{"formula": "Ga5P4As", "sg": "Cm", "xc": "DFT-r2SCAN", "directionally averaged hole effective mass (harmonic mean) [m₀]": 0.208}